Calculated properties

Sn2SeS [R3m] was studied in r2SCAN+rVV10, where its mass density equals 5.28 g cm⁻³, its E_hull (compound itself excluded from the hull) equals 82 meV atom⁻¹ and its cohesive energy per atom equals 3.60 eV atom⁻¹. Within r2SCAN, tetragonal barium erbium niobate (Ba2ErNbO6) [I4/m, No. 87] is found to have a mass density of 7.03 g cm⁻³ and an E_hull (compound itself excluded from the hull) of -78 meV atom⁻¹. Within r2SCAN, orthorhombic CGaY [Cmcm, No. 63] is found to have a mass density of 5.90 g cm⁻³, an E_hull (compound itself excluded from the hull) of 147 meV atom⁻¹, a cohesive energy per atom of 5.30 eV atom⁻¹ and an electronic DOS g(EF) of 0.14 per eV per atom. Within r2SCAN, cubic AlMnRh2 [Fm-3m, No. 225] is found to have a mass density of 8.79 g cm⁻³, an E_hull (compound itself excluded from the hull) of -13 meV atom⁻¹, a cohesive energy per atom of 5.27 eV atom⁻¹ and an electronic DOS g(EF) of 0.47 per eV per atom. MgCu [P63/mmc] was studied in r2SCAN, where its mass density equals 4.72 g cm⁻³, its E_hull (compound itself excluded from the hull) equals 27 meV atom⁻¹, its cohesive energy per atom equals 2.89 eV atom⁻¹ and its electronic DOS g(EF) equals 0.31 per eV per atom. Within r2SCAN, tetragonal Si5Te2Ti9 [P42/mcm, No. 132] is found to have a mass density of 5.24 g cm⁻³, an E_hull (compound itself excluded from the hull) of 278 meV atom⁻¹, a cohesive energy per atom of 4.92 eV atom⁻¹ and an electronic DOS g(EF) of 0.65 per eV per atom. rhombohedral Cl8In2Mg3 [R-3m, No. 166] was studied in r2SCAN+rVV10, where its mass density equals 2.76 g cm⁻³, its E_hull (compound itself excluded from the hull) equals 40 meV atom⁻¹ and its cohesive energy per atom equals 3.45 eV atom⁻¹. Within r2SCAN+rVV10, chalcopyrite GeMgSb2 is found to have a mass density of 4.55 g cm⁻³, an E_hull (compound itself excluded from the hull) of 94 meV atom⁻¹ and a cohesive energy per atom of 2.98 eV atom⁻¹. tetragonal ordered K0.75Na0.25Ir2ZnGe2 [P4mm, No. 99] was studied in r2SCAN+rVV10, where its mass density equals 9.09 g cm⁻³, its E_hull (compound itself excluded from the hull) equals 31 meV atom⁻¹, its cohesive energy per atom equals 4.63 eV atom⁻¹ and its electronic DOS g(EF) equals 0.31 per eV per atom. Y2Hf3Te2 [I4/mmm] was studied in r2SCAN, where its mass density equals 8.97 g cm⁻³, its E_hull (compound itself excluded from the hull) equals 74 meV atom⁻¹, its cohesive energy per atom equals 5.37 eV atom⁻¹ and its electronic DOS g(EF) equals 0.43 per eV per atom. monoclinic Ca4S5Sn [C2/m, No. 12] was studied in r2SCAN, where its mass density equals 3.09 g cm⁻³, its E_hull (compound itself excluded from the hull) equals 39 meV atom⁻¹ and its cohesive energy per atom equals 4.66 eV atom⁻¹. Within r2SCANh, cubic AgO3W [Pm-3m, No. 221] is found to have a mass density of 9.62 g cm⁻³ and an E_hull (compound itself excluded from the hull) of 243 meV atom⁻¹. Within r2SCAN+rVV10, Sr2Mg3Se5 [R-3m] is found to have a mass density of 4.43 g cm⁻³, an E_hull (compound itself excluded from the hull) of 58 meV atom⁻¹ and a cohesive energy per atom of 4.07 eV atom⁻¹. SrCaBN2Cl [P21/m] was studied in r2SCAN, where its mass density equals 2.93 g cm⁻³, its E_hull (compound itself excluded from the hull) equals 14 meV atom⁻¹ and its cohesive energy per atom equals 5.22 eV atom⁻¹. Within r2SCAN, triclinic N4OsSr4 [P-1, No. 2] is found to have a mass density of 6.13 g cm⁻³, an E_hull (compound itself excluded from the hull) of 136 meV atom⁻¹ and a cohesive energy per atom of 4.41 eV atom⁻¹. Within r2SCAN+U, cubic Ba2CaCrO6 [Fm-3m, No. 225] is found to have a mass density of 5.56 g cm⁻³ and an E_hull (compound itself excluded from the hull) of 98 meV atom⁻¹.